Computed values

Task: estimate the SCAN+rVV10 result for YGe2 in I41/amd (-2% (001) biaxial strain).
Answer: density of states within about 0.2 eV of the Fermi level 0.349 states/eV per atom